When AgMg2GaS4 (silver magnesium gallium sulfide) in Pmn2_1 (temperature: 300) is calculated with Boltzmann equation in r²SCAN, the directionally averaged lattice thermal conductivity κL at 300 K from the r2SCAN phonon BTE is 2.74 W/m·K, the lattice contribution to the thermal conductivity along the least conducting axis at 300 K, calculated by solving the BTE with the r²SCAN functional is 2.54 W/m·K, the anisotropy factor κ_lat(max)/κ_lat(min) at T = 300 K from the BTE with the r2SCAN meta-GGA is 1.14, the average phonon broadening relative to mode frequency at 300 K from the BTE with the r2SCAN functional is 2.15 % and the Wigner coherence term as a fraction of the total lattice thermal conductivity at 300 K (r2SCAN, Boltzmann transport) is 6.08 %.
When ordered ZnSe0.75S0.25 in P-43m (temperature: 300, grain: 20) is calculated with Boltzmann equation in r²SCAN+rVV10, the directionally averaged lattice thermal conductivity κL at 300 K from the r2SCAN phonon BTE is 17.98 W/m·K, the lattice contribution to the thermal conductivity along the least conducting axis at 300 K, calculated by solving the BTE with the r²SCAN functional is 17.98 W/m·K, the anisotropy factor κ_lat(max)/κ_lat(min) at T = 300 K from the BTE with the r2SCAN meta-GGA is 1.00, the average phonon broadening relative to mode frequency at 300 K from the BTE with the r2SCAN functional is 1.30 %, the Wigner coherence term as a fraction of the total lattice thermal conductivity at 300 K (r2SCAN, Boltzmann transport) is 2.00 % and the orientationally averaged lattice contribution to the thermal conductivity for a crystallite size of 20 nm at 300 K (vdW-corrected r2SCAN) is 3.43 W/m·K.
We ran Boltzmann equation in r²SCAN on ordered Ge0.5Si0.5O2 in C222_1 (temperature: 300, grain: 20) and found that its directionally averaged lattice thermal conductivity κL at 300 K from the r2SCAN phonon BTE is 5.18 W/m·K, its lattice contribution to the thermal conductivity along the least conducting axis at 300 K, calculated by solving the BTE with the r²SCAN functional is 3.77 W/m·K, its anisotropy factor κ_lat(max)/κ_lat(min) at T = 300 K from the BTE with the r2SCAN meta-GGA is 1.89, its average phonon broadening relative to mode frequency at 300 K from the BTE with the r2SCAN functional is 2.70 %, its Wigner coherence term as a fraction of the total lattice thermal conductivity at 300 K (r2SCAN, Boltzmann transport) is 8.00 % and its isotropically averaged lattice contribution to the thermal conductivity for a crystallite size of 20 nm at 300 K (DFT, r2SCAN) is 3.03 W/m·K.
We ran Boltzmann equation in r²SCAN+rVV10 on Mg3HgTe4 in R3m (temperature: 300) and found that its directionally averaged lattice thermal conductivity κL at 300 K from the r2SCAN phonon BTE is 2.30 W/m·K, its lattice contribution to the thermal conductivity along the least conducting axis at 300 K, calculated by solving the BTE with the r²SCAN functional is 1.30 W/m·K, its anisotropy factor κ_lat(max)/κ_lat(min) at T = 300 K from the BTE with the r2SCAN meta-GGA is 2.15, its average phonon broadening relative to mode frequency at 300 K from the BTE with the r2SCAN functional is 3.12 % and its Wigner coherence term as a fraction of the total lattice thermal conductivity at 300 K (r2SCAN, Boltzmann transport) is 4.52 %.
When SrWN3 (strontium tungsten nitride) in C2/m (temperature: 300, grain: 20) is calculated with Boltzmann equation in r²SCAN, the directionally averaged lattice thermal conductivity κL at 300 K from the r2SCAN phonon BTE is 7.93 W/m·K, the lattice contribution to the thermal conductivity along the least conducting axis at 300 K, calculated by solving the BTE with the r²SCAN functional is 5.16 W/m·K, the anisotropy factor κ_lat(max)/κ_lat(min) at T = 300 K from the BTE with the r2SCAN meta-GGA is 2.15, the average phonon broadening relative to mode frequency at 300 K from the BTE with the r2SCAN functional is 1.78 %, the Wigner coherence term as a fraction of the total lattice thermal conductivity at 300 K (r2SCAN, Boltzmann transport) is 2.33 % and the isotropically averaged lattice contribution to the thermal conductivity for a crystallite size of 20 nm at 300 K (DFT, r2SCAN) is 3.18 W/m·K.